Calculated properties

Formula & Space group & System & Functional & Remark & Result \\
\hline
Na$_2$TiCrSe$_4$ (sodium titanium chromium selenide) & P2/m & - & DFT (r2SCAN) & doubtful & electronic density of states near the Fermi level (within about 0.2 eV) 0.192 states/eV per atom \\
In$_3$B$_2$AsSb$_4$ & R3m & - & DFT (r2SCAN) & - & electronic density of states near the Fermi level (within about 0.2 eV) 0.091 states/eV per atom \\
intermetallic Ag$_3$Pd & Pm$\bar{3}$m & - & DFT (PBEsol) & doubtful & electronic density of states near the Fermi level (within about 0.2 eV) 0.277 states/eV per atom; average band velocity magnitude at E$_F$ 8.874 10⁵ m/s \\
Cu2GeSTe2 & Imm2 & -1.5% uniaxial strain along [001] & DFT (PBEsol) & - & electronic density of states near the Fermi level (within about 0.2 eV) 0.263 states/eV per atom; strain energy 0.527 meV per atom; uniaxial stress σ (positive in tension) -0.482 GPa \\
HfRuRhGa & F-43m & +4.5% biaxial strain in the (001) plane, other dimensions held & rev-vdW-DF2 & - & electronic density of states near the Fermi level (within about 0.2 eV) 0.162 states/eV per atom; average band velocity magnitude at E$_F$ 3.896 10⁵ m/s; strain energy 80.87 meV per atom; mean in-plane normal stress in the tension-positive convention 17.20 GPa \\
intermetallic CaZrBi$_2$ & R$\bar{3}$m & uniaxial strain ε = -2.4% along [1$\bar{1}$00] & r²SCAN-L & - & electronic density of states near the Fermi level (within about 0.2 eV) 0.249 states/eV per atom; average band velocity magnitude at E$_F$ 5.276 10⁵ m/s \\
intermetallic TiRu$_3$RhAl$_3$ & Amm2 & - & DFT (PBEsol) & - & electronic density of states near the Fermi level (within about 0.2 eV) 0.500 states/eV per atom; shear modulus (VRH average) 116.8 GPa; Young's modulus (Voigt–Reuss–Hill average) 298.2 GPa; ν$_{VRH}$ 0.276; longitudinal sound velocity v$_l$ (polycrystalline) 6.753 km s⁻¹; speed of sound (shear waves, polycrystal) 3.754 km s⁻¹ \\
intermetallic NbTaV & Imma & shear strain of +4.5% between the [100] and [001] directions & DFT (PBEsol) & - & electronic density of states near the Fermi level (within about 0.2 eV) 1.253 states/eV per atom; strain energy 5.478 meV per atom; shear stress component 2.301 GPa \\
Ta$_2$WSi$_6$ (tantalum tungsten silicide) & C222 & - & DFT (r2SCAN) & - & electronic density of states near the Fermi level (within about 0.2 eV) 0.257 states/eV per atom \\
BaPdGe$_3$ (barium palladium germanide) & I4mm & - & DFT (LDA) & - & electronic density of states near the Fermi level (within about 0.2 eV) 0.373 states/eV per atom \\
ε-SnAg$_3$ & Pmmn & uniaxial strain ε = +1.5% along [010] & TM & - & electronic density of states near the Fermi level (within about 0.2 eV) 0.247 states/eV per atom \\
intermetallic Sr$_2$PtAu & P4/mmm & - & DFT (r2SCAN) & - & electronic density of states near the Fermi level (within about 0.2 eV) 0.463 states/eV per atom; average band velocity magnitude at E$_F$ 6.179 10⁵ m/s; orientationally averaged unscreened plasma frequency 4.971 eV; free-carrier plasma energy in the ab plane 5.020 eV; Drude plasma energy ħω_p along the c axis 4.871 eV; orientationally averaged ρλ figure of merit 16.07 10⁻¹⁶ Ω m² \\
MgCu$_2$B$_2$ (magnesium copper boride) & I4/mmm & - & DFT (PBEsol) & - & electronic density of states near the Fermi level (within about 0.2 eV) 0.359 states/eV per atom; shear modulus (VRH average) 65.34 GPa; Young's modulus (Voigt–Reuss–Hill average) 171.9 GPa; C11 208.5 GPa; C12 120.2 GPa; C13 122.1 GPa \\
intermetallic Mg$_6$ZnGa & Pm$\bar{3}$ & - & DFT (PBEsol) & - & electronic density of states near the Fermi level (within about 0.2 eV) 0.312 states/eV per atom \\
intermetallic Ir$_2$InPb & P4/mmm & at the lattice parameters of Ir$_2$InGa & AM05 & - & electronic density of states near the Fermi level (within about 0.2 eV) 0.325 states/eV per atom \\
intermetallic HfAgZnIn & P4mm & - & hybrid DFT (HSE06) & - & electronic density of states near the Fermi level (within about 0.2 eV) 0.367 states/eV per atom; average band velocity magnitude at E$_F$ 6.584 10⁵ m/s; shear modulus (VRH average) 43.53 GPa; Young's modulus (Voigt–Reuss–Hill average) 113.3 GPa; C11 146.6 GPa; C12 68.93 GPa \\